orthorhombic indium vanadium oxide In2VO5(001) surface (Cmcm), 15.4 Å thick by MVS → work function Φ 4.80 eV